Calculated properties

r2SCAN + spin-orbit coupling run on hexagonal SnCuY3S7 (P63) finished: undoped electrical conductivity over relaxation time at 900 K = 0.00011 ×10¹⁸ per Ω m s